gaseous SiCl3(OPh), name: trichloro(phenoxy)silane by binary-encounter-Bethe (BEB) theory on G0W0 levels//ωB97X-D3(BJ) (remark: not checked against measurements) => electron energy at the peak of the ionization cross section 73 eV
gaseous TeCl(OSiMe3), name: chloro(trimethylsiloxo)tellurium by binary-encounter-Bethe (BEB) theory on Hartree-Fock orbitals with an ωB97M-V threshold (remark: not checked against measurements) => electron energy at the peak of the ionization cross section 70 eV
gaseous Si(NHSiMe3), name: (trimethylsilylamido)silicon by binary-encounter-Bethe (BEB) theory on G0W0 levels//ωB97X-D3(BJ) (remark: not checked against measurements) => electron energy at the peak of the ionization cross section 65 eV
gaseous Ga(OEt)3, name: triethoxogallium by binary-encounter-Bethe (BEB) theory on G0W0 levels//ωB97X-D3(BJ) (remark: not checked against measurements) => electron energy at the peak of the ionization cross section 81 eV
gaseous CHF2, name: difluoromethyl radical by binary-encounter-Bethe (BEB) theory on G0W0 levels//ωB97X-D3(BJ) (remark: not checked against measurements) => electron energy at the peak of the ionization cross section 108 eV
gaseous GeS, name: germanium monosulfide by binary-encounter-Bethe (BEB) theory on G0W0 levels//ωB97X-D3(BJ) (remark: not checked against measurements) => electron energy at the peak of the ionization cross section 54 eV
gaseous ZnCl2(SMe2), name: dichloro(dimethyl sulfide)zinc by binary-encounter-Bethe (BEB) theory on G0W0 levels//ωB97X-D3(BJ) (remark: not checked against measurements) => electron energy at the peak of the ionization cross section 74 eV
gaseous [AlMe2Cl]2, name: chlorodimethylaluminium dimer by binary-encounter-Bethe (BEB) theory on G0W0 levels//ωB97X-D3(BJ) (remark: not checked against measurements) => electron energy at the peak of the ionization cross section 67 eV
gaseous BeBr, name: beryllium monobromide by binary-encounter-Bethe (BEB) theory on G0W0 levels//ωB97X-D3(BJ) (remark: not checked against measurements) => electron energy at the peak of the ionization cross section 56 eV
gaseous SiMe2(NiPr2), name: (diisopropylamido)dimethylsilicon by binary-encounter-Bethe (BEB) theory on G0W0 levels//ωB97X-D3(BJ) (remark: not checked against measurements) => electron energy at the peak of the ionization cross section 70 eV
gaseous ZnMe2(NHMe2), name: (dimethylamine)dimethylzinc by binary-encounter-Bethe (BEB) theory on G0W0 levels//ωB97X-D3(BJ) (remark: not checked against measurements) => electron energy at the peak of the ionization cross section 78 eV
gaseous Sn(GeH3)Cl3, name: trichloro(germyl)tin by binary-encounter-Bethe (BEB) theory on G0W0 levels//ωB97X-D3(BJ) (remark: not checked against measurements) => electron energy at the peak of the ionization cross section 64 eV